Simulation summary

Compound	Space group	Method	Calculated band-gap energy [eV]
Cs2AuI	P4/mmm	LDA	2.09